Calculated properties

Formula  Method  Remark  Result
FeCo(110) (Pm-3m)/BaZrO3(110) (Pm-3m) stack, coincidence cell 2  r²SCAN+rVV10  this method failed a lab check: work of separation  interfacial work of separation 1.62 J/m2
NaCl(100) (Fm-3m)/CuBr(100) (F-43m) stack  r²SCAN+rVV10  -  interfacial work of separation 0.348 J/m2; shortest nearest-neighbor distance across the interface 2.40 Å; dipole-induced potential shift at the interface -1.27 eV